When monoclinic AlGa3P2Bi2 (C2) is calculated with rev-vdW-DF2 (remark: doubtful: it includes the strain energy of another functional's geometry), the enthalpy of mixing ΔH_mix from the I-42d end members Al2PBi and Ga2PBi is 2.279 meV atom⁻¹.
When monoclinic Al3GaP2Bi2 (C2) is calculated with HSE06, the enthalpy of mixing ΔH_mix from the I-42d end members Al2PBi and Ga2PBi is 2.071 meV atom⁻¹.
When monoclinic AlGaPBi (Cc) is calculated with HSE06, the enthalpy of mixing ΔH_mix from the I-42d end members Al2PBi and Ga2PBi is 2.843 meV atom⁻¹.